First-principles data

Calculations on the bond scission of adsorbed CCC(CH3)CO that gives CCC(CH2)CO* and H* on ruthenium (10-15) with rev-vdW-DF2 (remark: not checked against measurements) yield a reaction energy with each species adsorbed separately of -0.03 eV.